First-principles data

[Boltzmann equation in r2SCAN, with Tl's mass set to 114.8] orthorhombic K2Na3TlO4 (Pmc2_1), temperature: 300, mass of: Tl, mass: 114.8: wave-like tunneling fraction of the lattice thermal conductivity at room temperature from the Boltzmann transport equation in r2SCAN with the mass of one element altered = 41 %, Γ_4ph/Γ_total of heat-carrying phonons at room temperature (r2SCAN, BTE, mass of one element changed) = 12 %, mean free path Λ50 at which the normalized cumulative κ_lat reaches 0.5 (r²SCAN BTE, one element's mass modified, T = 300 K) = 13.0 nm
[Boltzmann equation in r2SCAN, with Au's mass set to 63.5] rhombohedral YAuO2 (R-3m), temperature: 300, grain: 20, mass of: Au, mass: 63.5: wave-like tunneling fraction of the lattice thermal conductivity at room temperature from the Boltzmann transport equation in r2SCAN with the mass of one element altered = 3 %, Γ_4ph/Γ_total of heat-carrying phonons at room temperature (r2SCAN, BTE, mass of one element changed) = 26 %, mean free path Λ50 at which the normalized cumulative κ_lat reaches 0.5 (r²SCAN BTE, one element's mass modified, T = 300 K) = 13.1 nm, mean phonon thermal conductivity κph for 20 nm grains at room temperature from the Boltzmann transport equation with r2SCAN force constants and an altered mass for one atomic species = 2.97 W/(m·K)
[Boltzmann equation in r2SCAN, with Na's mass set to 6.9] orthorhombic NaMgVO4 (Cmcm), temperature: 300, mass of: Na, mass: 6.9: wave-like tunneling fraction of the lattice thermal conductivity at room temperature from the Boltzmann transport equation in r2SCAN with the mass of one element altered = 20 %, Γ_4ph/Γ_total of heat-carrying phonons at room temperature (r2SCAN, BTE, mass of one element changed) = 20 %, mean free path Λ50 at which the normalized cumulative κ_lat reaches 0.5 (r²SCAN BTE, one element's mass modified, T = 300 K) = 5.2 nm, lattice thermal conductivity along the a axis at room temperature from the Boltzmann transport equation in r2SCAN with the atomic mass of one element changed = 3.23 W/(m·K), b-axis lattice thermal conductivity at room temperature (BTE, r2SCAN) with the atomic mass of one element changed = 3.02 W/(m·K), r²SCAN Boltzmann transport lattice thermal conductivity κ_lat along c at room temperature with an artificial mass for one element = 3.10 W/(m·K)